trigonal Pd2TlSe3 [P-3m1, No. 164] by r²SCAN -> E_f -0.46 eV per atom
tetragonal MnNa2N2 [I-4, No. 82] by HSE -> calculated smallest valence-to-conduction band separation at the same k-point 0.73 eV
rhombohedral AgYTe2 [R-3m, No. 166] by HSEsol -> volume per atom 28.1 Å^3/atom
A15 AuZr3 [Pm-3n, No. 223] by GGA-PBE -> theoretical density 9.28 g/cc, decomposition energy ΔE_d (compound minus competing phases) -41 meV atom⁻¹, atomisation energy per atom 5.77 eV per atom, DOS at E_F 1.08 per eV per atom
stibivanite (VSb2O5) [C2/c, No. 15] by r²SCAN -> theoretical density 5.14 g/cc, decomposition energy ΔE_d (compound minus competing phases) -3 meV atom⁻¹, atomisation energy per atom 4.87 eV per atom; vs measured: density = 5.26 g/cm³ (stibivanite-2M, calculated from X-ray cell)
orthorhombic YbAs2 [Cmcm, No. 63] by r²SCAN -> volume per atom 21.0 Å^3/atom
trigonal sodium azide (NaN3) [P3121, No. 152] by PBE0 -> E_f 0.04 eV per atom; vs measured: NaN3 (R-3m): formation enthalpy = 21.7 kJ/mol (298.15 K)
K3La2Ta3O12 [P1] by r²SCAN -> E_f -3.08 eV per atom
tetragonal Al3Fe5W2 [I4/m, No. 87] by r²SCAN -> theoretical density 9.90 g/cc, atomisation energy per atom 5.10 eV per atom, DOS at E_F 0.22 per eV per atom
tetragonal ditantalum silicide (Ta2Si) [P4/nmm, No. 129] by GGA-PBE -> E_f -0.38 eV per atom; vs measured: Ta2Si (tetragonal, I4/mcm): formation enthalpy = -125.6 kJ/mol
YFe4Si2 [Pnnm] by r²SCAN -> theoretical density 6.14 g/cc, decomposition energy ΔE_d (compound minus competing phases) 22 meV atom⁻¹, atomisation energy per atom 4.98 eV per atom, DOS at E_F 0.42 per eV per atom
trigonal MnZnS2 [P3m1, No. 156] by HSE -> calculated band gap 3.33 eV
cubic TaTlCl6 [F-43m, No. 216] by r2SCAN+rVV10 -> E_f -1.57 eV per atom
tetragonal ZnCaF4 [I41/a, No. 88] by HSE -> net magnetic moment μ 0.00 μB per atom
Na3NiF6 [P21/m] by r2SCAN+U -> decomposition energy ΔE_d (compound minus competing phases) 25 meV atom⁻¹
cubic Mn2W [Fd-3m, No. 227] by GGA-PBE -> theoretical density 13.10 g/cc, decomposition energy ΔE_d (compound minus competing phases) 24 meV atom⁻¹, atomisation energy per atom 5.45 eV per atom, DOS at E_F 1.16 per eV per atom